{"compound": "BiSbTe3", "space_group": "Cm", "method": "PBE+D3(BJ)", "density [g cm⁻³]": 7.281, "mean nearest-neighbour distance [Å]": 3.044, "unit cell dimension a [Å]": 14.99, "unit-cell parameter b [Å]": 8.660, "unit-cell parameter c [Å]": 11.21, "cell angle beta (conventional cell) [deg]": 116.5}
{"compound": "HfSiC2", "space_group": "P63mc", "method": "GGA-PBE", "density [g cm⁻³]": 7.223, "mean nearest-neighbour distance [Å]": 1.977, "unit cell dimension a [Å]": 3.308, "⟨d⟩ from the Hf site to its 4 NNs [Å]": 2.136}
{"compound": "Mg3Hg5Se2Te6", "space_group": "R3m", "method": "DFT-LDA", "density [g cm⁻³]": 6.613, "mean nearest-neighbour distance [Å]": 2.719, "unit cell dimension a [Å]": 4.469, "unit-cell parameter c [Å]": 87.08, "⟨d⟩ from the Hg site to its 4 NNs [Å]": 2.742}
{"compound": "Ni4PdCuSn2", "space_group": "R-3m", "method": "GGA-PBE", "density [g cm⁻³]": 9.628, "mean nearest-neighbour distance [Å]": 2.559, "unit cell dimension a [Å]": 4.274, "unit-cell parameter c [Å]": 21.00, "⟨d⟩ from the Pd site to its 14 NNs [Å]": 2.812}